Computed values

We ran HSE06 hybrid DFT on NiWO4(001) (space group P21/c) (thickness t = 7.5 Å) (remark: doubtful: the cell's symmetry or starting geometry may have kept it from a lower structure) and found that its ionization potential is 7.86 eV.